Simulation summary

## Ba7MnFe6F34 (C2/m, #12)
r2SCAN+U results
shear modulus G: 25.3 GPa
E: 66.2 GPa
negative ratio of transverse to axial strain: 0.31
density ρ: 4.52 g/cc
bulk modulus under hydrostatic loading: 56.8 GPa
universal anisotropy factor AU: 0.16

## FrBrCl2 (R-3m, #166)
HSE06 results
calculated band-gap energy: 3.62 eV